Computed values

C-doped Σ7 (321)[-111] symmetric tilt grain boundary in fcc Rh, solute coverage of one atom per 0.81 nm²
functional: DFT-PBEsol
remark: the same calculation in r2SCAN missed its lab check
minimum segregation energy over all sites, relative to an interstitial site in bulk Rh (negative if bound): -0.41 eV